DFT results

Q: What does HSE06 hybrid DFT give for a P atom occupying a C lattice site in ZrHfCN [I-4m2] (site fraction 1/8)?
A: The substitutional energy is 1.41 eV.

Task: estimate the HSE06 hybrid DFT result for Co substituting for Al (4-fold site) in Mg2InAl3O8 [C2/m] (1 in 6) (remark: doubtful: it includes the strain energy of another functional's geometry).
Answer: substitutional energy 4.78 eV

Task: estimate the DFT (PBEsol) result for Br substituting for F in RbH2OF [Pnma] (1 in 8).
Answer: substitutional energy 2.41 eV

Task: estimate the PET-MAD-S 1.6 (machine-learned potential) result for a Mg atom occupying a Sc lattice site (site 4 of 4) in ordered Sc0.5Ga0.125Al0.375N [Cm] (site fraction 1/8).
Answer: substitutional energy 3.11 eV